First-principles data

[r²SCAN+rVV10] Na₃NpSn₂Te₆ (#12): nearest-neighbour Np–Te distance = 3.05 Å, nearest-neighbour Sn–Te distance = 3.11 Å, nearest-neighbour Na–Te distance = 3.21 Å
[r2SCAN] La₂Co₃NiSi₄ (#115): n(Ni 3d) per atom summed over filled states = 8.9, band center ε_3d − EF of occupied Ni states = -2.36 eV, n(Si 3p) per atom summed over filled states = 3.0, band center ε_3p − EF of occupied Si states = -3.27 eV
[HSE06] Cs₂NaTlBi₂ (#72): theoretical lowest direct bandgap = 0.54 eV, theoretical band gap including spin-orbit coupling = 0.00 eV
[r²SCAN+rVV10] NaCeSeS (#160): m(Ce) = 1.00 Bohr magnetons
[r²SCAN+rVV10] EuPb₂Bi (#123): Eu 5d projected DOS at the Fermi level (states/eV per Eu atom) = 0.42, Eu 4f projected DOS at the Fermi level (states/eV per Eu atom) = 0.38, Pb 6s projected DOS at the Fermi level (states/eV per Pb atom) = 0.049, Pb 6p projected DOS at the Fermi level (states/eV per Pb atom) = 0.57, Bi 6s projected DOS at the Fermi level (states/eV per Bi atom) = 0.067, Bi 6p projected DOS at the Fermi level (states/eV per Bi atom) = 0.34
[r²SCAN+rVV10] C13H10Cl2N2O (P-1): nearest-neighbour H–N distance = 1.02 Å, nearest-neighbour C–H distance = 1.08 Å, nearest-neighbour C–N distance = 1.16 Å, nearest-neighbour C–O distance = 1.23 Å, shortest C–C distance = 1.38 Å, nearest-neighbour C–Cl distance = 1.72 Å
[HSE06] KBa₂P₅ (#36): theoretical lowest direct bandgap = 1.40 eV, theoretical band gap including spin-orbit coupling = 1.15 eV
[r²SCAN+rVV10] PtAuBi₆ (#148): bismuth electric field gradient (Vzz) = -18.8 ×10²¹ V/m², quadrupole asymmetry parameter for bismuth = 0.69, modulus of the bismuth nuclear quadrupole coupling e²Qq/h = 192 MHz, highest nuclear quadrupole resonance frequency of bismuth = 30.6 MHz